Computed values

gas-phase dissociative ionization e⁻ + Ta(CH2Ph)Cl4 → Ta(CH2Ph)Cl3 + Cl⁺ + 2 e⁻
functional: PBE0-D3(BJ)//ωB97X-D3(BJ)
remark: not checked against measurements
thermochemical threshold energy at 0 K: 16.73 eV

gas-phase DEA reaction FeH(CO)4 + e⁻ → Fe(CO)4 + H⁻
functional: B2GP-PLYP-D3(BJ)//ωB97X-D3(BJ)
remark: not checked against measurements; the double hybrid and the other functionals disagree; a ground state's spin is unsure; spin-contaminated
thermochemical threshold energy at 0 K: 2.58 eV

the gas-phase dissociative electron attachment e⁻ + La(NH2) → La + NH2⁻
functional: CCSD(T)//ωB97X-D3(BJ)
remark: not checked against measurements; spin-contaminated; an atom's spin-orbit lowering may be too small
thermochemical threshold energy at 0 K: 3.36 eV

gas-phase dissociative electron attachment e⁻ + PHEt → PH + C2H5⁻
functional: B2GP-PLYP-D3(BJ)//ωB97X-D3(BJ)
remark: not checked against measurements
thermochemical threshold energy at 0 K: 3.03 eV

gas-phase dissociative electron attachment e⁻ + AlBr3(OMe2) → AlBr2(OMe2)⁻ + Br
functional: r2SCAN-D4//ωB97X-D3(BJ)
remark: not checked against measurements
thermochemical threshold energy at 0 K: 3.04 eV

gas-phase DEA reaction CoCl(CO)2 + e⁻ → Co(CO)2 + Cl⁻
functional: CCSD(T)//ωB97X-D3(BJ)
remark: not checked against measurements
thermochemical threshold energy at 0 K: 0.14 eV

gas-phase dissociative ionization e⁻ + ReO2(NMe2) → ReO(NMe2) + O⁺ + 2 e⁻
functional: r2SCAN-D4//ωB97X-D3(BJ)
remark: not checked against measurements
thermochemical threshold energy at 0 K: 21.20 eV

gas-phase dissociative electron attachment e⁻ + Me-amd → CH3NCNCH3 + CH3⁻, parent molecule: the neutral radical of the N,N'-dimethylacetamidinato ligand
functional: CCSD(T)//ωB97X-D3(BJ)
remark: not checked against measurements
thermochemical threshold energy at 0 K: 1.06 eV

gas-phase ion-pair formation e⁻ + SiH2(iPr) → SiH(iPr)⁺ + H⁻ + e⁻
functional: CCSD(T)//ωB97X-D3(BJ)
remark: not checked against measurements
thermochemical threshold energy at 0 K: 10.13 eV

gas-phase dissociative ionization e⁻ + AlCl(SMe) → AlCl + SMe⁺ + 2 e⁻
functional: ωB97M-V//ωB97X-D3(BJ)
remark: not checked against measurements
thermochemical threshold energy at 0 K: 10.79 eV

dissociative electron attachment to gas-phase MoF(NH2) producing MoF⁻ and NH2
functional: CCSD(T)//ωB97X-D3(BJ)
remark: not checked against measurements; a ground state's spin is unsure
thermochemical threshold energy at 0 K: 2.62 eV

the gas-phase ion-pair formation e⁻ + GaCl3(NH3) → GaCl2(NH3)⁺ + Cl⁻ + e⁻
functional: r2SCAN-D4//ωB97X-D3(BJ)
remark: not checked against measurements
thermochemical threshold energy at 0 K: 7.60 eV

dissociative electron attachment to gas-phase Nb(NH2)4 producing Nb(NH2)3⁻ and NH2
functional: PBE0-D3(BJ)//ωB97X-D3(BJ)
remark: not checked against measurements; a ground state's spin is unsure
thermochemical threshold energy at 0 K: 3.70 eV

the gas-phase dissociative electron attachment e⁻ + GeHMeCl2 → GeHMeCl⁻ + Cl
functional: B2GP-PLYP-D3(BJ)//ωB97X-D3(BJ)
remark: not checked against measurements
thermochemical threshold energy at 0 K: 2.10 eV

gas-phase dissociative electron attachment e⁻ + AsH2(iPr) → AsH2⁻ + iPr
functional: r2SCAN-D4//ωB97X-D3(BJ)
remark: not checked against measurements
thermochemical threshold energy at 0 K: 1.04 eV

the gas-phase dissociative ionization e⁻ + SiH2(OSiMe3) → SiH2 + OSiMe3⁺ (rearranged) + 2 e⁻
functional: PBE0-D3(BJ)//ωB97X-D3(BJ)
remark: not checked against measurements
thermochemical threshold energy at 0 K: 10.57 eV